First-principles data

crystal & space group & case & functional & remark & result \\
\hline
CO2 & P42/mnm & at 1.5 GPa & rVV10 & - & minimum optical phonon frequency ω_min at the Γ point (imaginary modes negative) 122.2 cm⁻¹ \\
NbC & Immm & on the lattice of NbB & DFT (r2SCAN) & - & mean nearest-neighbour distance 2.210 Å; avg. NN distance at the C site (2 neighbors) 2.210 Å \\
Ni2Co3RuSi4 & C2/m & - & DFT (r2SCAN) & - & density ρ 7.103 g/cm³; mean nearest-neighbour distance 2.333 Å; unit-cell edge length a 9.684 Å; lattice parameter b 7.488 Å; cell parameter along the c axis 8.128 Å; interaxial angle β in the conventional cell 126.4 degrees \\
V2Fe3Ni3 & Pmmm & - & DFT (PBEsol) & doubtful & density of states within about 0.2 eV of the Fermi energy 0.586 states/eV per atom; DOS spin polarization near EF -66.77 %; maximum site-projected spin moment 1.984 μ_B \\
NiCoSe3 & Cmc21 & - & DFT (PBEsol) & - & enthalpy of formation -0.31 eV atom⁻¹ \\
C14H16Cu2N8S4 & P-1 & at 1 GPa & PBEsol+SOC & - & maximum site-projected spin moment 0.418 μ_B; magnitude of the largest atomic orbital magnetic moment 0.021 μ_B \\
CrMn2Pt & Fm-3m & using the CrMn2Co cell parameters & DFT (r2SCAN) & doubtful & density of states within about 0.2 eV of the Fermi energy 0.582 states/eV per atom; Fermi velocity averaged over the Fermi surface 3.490 10⁵ m/s; DOS spin polarization near EF 39.93 %; Voigt–Reuss–Hill shear modulus 83.49 GPa; modulus of elasticity (Hill average) 218.8 GPa; single-crystal elastic constant C11 235.7 GPa \\
Co5Al3 & P3m1 & using the Cu5Al3 cell parameters & hybrid DFT (HSE06) & - & net spin moment 1.19 μ_B/atom \\
CuS2O7 & P-1 & using the CdS2O7 cell parameters & DFT (PBEsol) & doubtful & maximum site-projected spin moment 0.636 μ_B \\
RaCrS2 & P4/nmm & +1.5% (001) biaxial strain & HISS & - & maximum site-projected spin moment 3.492 μ_B \\
Hf5CoZn4 & P4/mmm & - & DFT (LDA) & - & enthalpy of formation -0.27 eV atom⁻¹ \\
NbHfPt2S8 & C2/m & - & r²SCAN+rVV10 & - & mean atomic volume 19.9 A^3/atom \\